DFT results

r2SCAN on HSE06 geometries predicts that the (Nb_{Zr} + Sc_{Zr}) complex in baddeleyite (ZrO2) (charge +1, spin 1/2, about C1 symmetry, nucleus: Nb with 7 O at 1.87 to 2.32 Å, part of the defect, 4.27 Å from the atom with the most spin) (remark: not checked against measurements; a lower, rearranged state exists) has a ⁹³Nb quadrupolar coupling constant (CQ) of -58.9 MHz. r2SCAN on HSE06 geometries predicts that Lu on Hf's site next to Nb on Hf's site in monoclinic HfO2 (P21/c) (charge -1, spin 1/2, about C1 symmetry, nucleus: Nb with 7 O at 2.00 to 2.27 Å, part of the defect and with the most spin) (remark: not checked against measurements; the sign means little, as η is near 1) has a ⁹³Nb quadrupolar coupling constant (CQ) of -109 MHz.